Calculated properties

V_O–2H complex near the interface of a-HfO2 on a-SiO2 (a-HfO2 side of interface 1, d = 1.2 Å) was studied in HISS (remark: one site in one model; a nearby site is lower; a lower state of another sort isn't counted; a lower structure may be missing; not checked against measurements), where its binding energy (positive if bound) relative to 2 free H atoms (charge +2 before and after) equals 5.01 eV.

The reaction O-H* + O-GeF3* → (O)2GeF2* + HF (later ligand exchange; following O-H* + GeF4 → O-GeF3* + HF; the grafted Ge is bonded to one O and one OH of the surface) on amorphous SiO2 with 4.1 OH/nm² (surface supercell of 1.45 nm²) was studied in r2SCAN+rVV10 (remark: one patch of a glass that a learned potential made), where its zero-point correction to the activation barrier equals -0.10 eV and its zero-point correction to the reaction energy (to the separated products) equals -0.10 eV.

Ta(NMe2)5 adsorbed on GaN(0001), with OH on three in four of the top Ga atoms and H2O on the rest (coverage 0.95 per nm², intact) was studied in HSE06-D3//r2SCAN+rVV10 (remark: not checked against measurements; the slab has an unscreened polarization field; the surface is metastable, as it has a lower form), where its adsorption energy (negative if bound) equals -0.83 eV.

Within HSE06 ΔSCF, a Si atom (bonded to 1 O at 1.63 Å, 1 S at 1.99 Å and 2 Ge at 2.45 to 2.46 Å; bonded to the added S; 0.1 Å into the Si0.75Ge0.25 from the Si0.75Ge0.25/SiO2 interface at the channel's lower face) at a Si dangling bond (backed by two Ge and one O) with added S (charge 0; spin moment 1 μB; 0.8 Å into the amorphous SiO2 from the Si0.75Ge0.25/SiO2 interface at the channel's lower face) in a stack of HfO2/SiO2 on Si0.75Ge0.25(001) pseudomorphically strained to Si (remark: atoms' shifts narrowly missed their lab check; one small model of the interface; the alloy is an ordered stand-in; the mean of any spin-split line; includes a move of the unpaired electrons, which photoemission may not show; the frozen core made Si's shifts 12% too large in test molecules) is found to have a core-level Si 2p binding-energy shift (relative to the same atom without the defect) of -0.53 eV.

Within a mean-field microkinetic model on rev-vdW-DF2 (worse than guessing on published processes), thermal ALD of IrSi on Si-terminated IrSi(011) (axes b < a < c) from IrH(PF3)4, then Si3H8 (doses: 10 Pa for 2 s then 100 Pa for 10 s, with 5 s purges) (remark: this model missed its lab check; growth from the precursor alone may be false; saturation is unsure, as dense layers rebuild the surface; no growth of IrSi; that may be false, as this functional puts deposition too far uphill) is found to have a net Ir growth per cycle (400 °C) of 0.00 atoms/nm² and a net Si growth per cycle (400 °C) of 0.0066 atoms/nm².

Ir (fcc) sigma-9 (221)[1-10] symmetric tilt boundary containing W (solute concentration at the boundary of 1 atom/0.89 nm²) was studied in RPBE (remark: only its sign in r2SCAN was checked against measurements), where its Rice-Wang change in the work of separation per solute atom (negative if embrittling) (solute at its most stable site on either fracture surface) equals -0.19 eV.

interstitial H near the interface of HfO2/SiO2 on Si(110) (1.8 Å into the amorphous SiO2 from interface 1, the upper (110) face of Si against SiO2, bonded to 1 O at charge +1, bonded to 1 Hf + 1 Si at charge -1) was studied in HISS (remark: one site in one model; one charge is only metastable; the H stays a proton, with its electrons on the stack's own atoms; the same calculation in HSE06 missed its lab check), where its transition level above valence band of Si (+1/0) equals 1.54 eV.

the F-43m SiGe host with beryllium incorporated at 3.12% of the germanium lattice positions (7.3×10²⁰ cm⁻³) (chemically ordered alloy, periodic neutral impurities, r2SCAN lattice of the undoped host, spin-orbit coupling neglected) was studied in HSE06 on r2SCAN geometries (remark: not checked against measurements), where its band velocity relative to the undoped band's (corrected for the array's band folding, at the Fermi surface) equals 1, its spectral weight kept by the unfolded band (at the Fermi surface) equals 86 %, its share of the band on Be (at the Fermi surface) equals 4.7 % and its share of the band on the replaced atom before doping (at the Fermi surface) equals 1.9 %.

Cd-substituted GaAlAs2 (P-4m2, 3.12% of Al atoms replaced, dopant density 3.4×10²⁰ cm⁻³) (chemically ordered alloy, periodic neutral impurities, r2SCAN lattice of the undoped host, spin-orbit coupling neglected) was studied in r2SCAN (remark: not checked against measurements), where its energy of the conduction valley at Γ relative to the band edge (undoped host) equals 0.074 eV, its change on doping in the energy of the conduction valley at Γ relative to the band edge equals -0.006 eV, its energy of the conduction valley at 0.94 of the way from Γ to M relative to the band edge (undoped host) equals 0.304 eV and its change on doping in the energy of the conduction valley at 0.94 of the way from Γ to M relative to the band edge equals 0.011 eV.

An Al atom (bonded to 2 C and Cl, and to Ge of the surface) of intact adsorbed AlMe2Cl on clean p(2×2)-reconstructed Si0.5Ge0.5(100) surface with asymmetric dimers (surface coverage 0.82 nm⁻²) was studied in HSE06 ΔSCF on r2SCAN+rVV10 geometries (remark: its lab check passed, but had no case like this; one random arrangement of the alloy; its calibration, in a metal, may not carry over; at best metastable, as a reacted form is lower), where its core-level Al 2p3/2 binding energy (from the vacuum level of the adsorbate-free surface, calibrated to one measured line) equals 77.88 eV.

C-substituted GaAlAs2 (P-4m2, 3.12% of Al atoms replaced, dopant density 3.4×10²⁰ cm⁻³) (chemically ordered alloy, periodic neutral impurities, r2SCAN lattice of the undoped host, spin-orbit coupling neglected) was studied in LAK on r2SCAN geometries (remark: not checked against measurements), where its calculated change in the band gap on doping (between the host-like band edges) equals -0.050 eV.

Within RPBE//r2SCAN+rVV10, the reaction NH3 → NH2* + H* (dissociative adsorption) on clean copper (110) surface (surface supercell of 1.08 nm²) (remark: r2SCAN+rVV10 missed its lab check on barriers) is found to have an activation barrier (from the adsorbed state) of 1.57 eV, a transition-state energy (relative to the separated reactants) of 1.15 eV and a reverse barrier of 1.04 eV.

Adsorbed atomic O on the (110) surface of W [Im-3m] (unreconstructed, with the step along [1-11], on the vicinal (5 4 -1) surface with terraces 11.6 Å wide, one O per 8.2 Å of step, with O at the step, bonded to 2 W of the terrace and 1 W of the step's foot) was studied in PBEsol, where its height above the unrelaxed step edge equals -1.05 Å, its offset from the unrelaxed step edge towards the lower terrace equals 3.11 Å and its shortest O-W distance equals 2.00 Å.

An O atom (bonded to 1 In and 2 Ga at 1.82 to 2.14 Å) in a-InGaO (In:Ga = 1:2) (quenched structure 4, no defects) was studied in r2SCAN (remark: such values missed their lab check; a learned potential made the glass), where its quadrupole coupling C_Q of ¹⁷O equals 5.79 MHz and its field-gradient asymmetry η equals 0.39.

Within r2SCAN with HSE06 band edges + a polaron self-interaction correction, Pd_{i} in tetragonal perovskite BaTiO3 (remark: the perfect host is probably unstable at 0 K; a lower state may be missing) is found to have a zero phonon line (hole capture at charge +1) of 2.75 eV, a relaxation energy (hole capture at charge +1) of 1.06 eV, a mean phonon energy (hole capture at charge +1) of 63 meV, a lower bound on the Huang Rhys factor (hole capture at charge +1) of 17.0, a classical barrier to nonradiative capture (hole capture at charge +1) of 0.67 eV and an emission width at 300 K (hole capture at charge +1) of 0.66 eV.

SiH3CH3 adsorbed on the Ni/Si-terminated (111) surface of NiSi at an acetylacetonate precoverage of 1.9 nm⁻² (1.54 nm² cell, acac: acetylacetonate) was studied in rev-vdW-DF2, where its net Bader charge on the adsorbate equals -0.01 e, its work function change on adsorption equals -0.04 eV and its highest harmonic wavenumber of the adsorbate equals 3025 cm-1.